formula & system & theory & result \\
\hline
BuNH2 adsorbed on Ru(0001), with a quarter layer of O in hcp hollows (2×2) & coverage 0.99 per nm², intact & r2SCAN+rVV10 & length of the shortest adsorbate-to-surface N-Ru bond 2.22 Å; shortest donor-H-to-acceptor distance in N-H···O hydrogen bonds from the adsorbate 2.26 Å; largest C-N bond length change upon adsorption 0.028 Å; largest adsorption-induced change in C-C bond length -0.012 Å \\
NH$_3$ adsorbed at the bare (110) facet of RuAl & intact molecule, surface coverage 1.00 nm^-2 & vdW-DF2 & length of the shortest adsorbate-to-surface N-Ru bond 2.34 Å \\